DFT results

An O atom (bonded to 1 In and 2 Ga at 1.85 to 2.19 Å) (the higher in coupling of 2 such) in amorphous InGaZnO₄ quenched at 3 K/ps (defect-free, quenched sample 5) was studied in HSE06 on r2SCAN geometries (remark: such values missed their lab check; a learned potential made the glass), where its quadrupole coupling C_Q of ¹⁷O equals 5.93 MHz.